Simulation summary

| compound | space group | system | theory | remark | surface energy per unit area [J m-2] | lab value |
|---|---|---|---|---|---|---|
| ordered Ta0.5Nb0.5P(100) surface | Imm2 | 10.0 Å slab | DFT-PBEsol | doubtful: it includes the strain energy of another functional's geometry | 2.71 | - |
| CoAl3(11-20) surface | R-3m | 7.0 Å slab | DFT-PBEsol | - | 1.60 | - |
| YP(001) surface | Fm-3m | 16.8 Å slab | rev-vdW-DF2 | doubtful: it includes the strain energy of another functional's geometry | 0.96 | - |
| SnCdTe2(11-20) surface | R-3m | 6.5 Å slab | PET-MAD-S 1.6 (machine-learned potential) | - | 0.38 | - |
| Fe3Ni2 | C2/m | (100) surface, 11.6 Å film | EAM (force field) | - | 1.94 | - |
| rock-salt KCl(001) surface | - | 12.5 Å slab | MACE-MPA-0+D3(BJ) (machine-learned potential) | - | 0.24 | surface energy = 0.11 J/m² (single crystal, (001) face, 298 K, in air, cleavage) |
| δ-AuSn(10-10) surface | P63/mmc | 11.5 Å slab | DFT-r2SCAN | doubtful: it includes the strain energy of another functional's geometry | 0.62 | - |
| ZnTe(110) surface | F-43m | 4.3 Å slab | SevenNet-l3i5 (machine-learned potential) | - | 0.17 | surface energy = 0.56 J/m² ((110) face, fracture energy, fracture experiments) |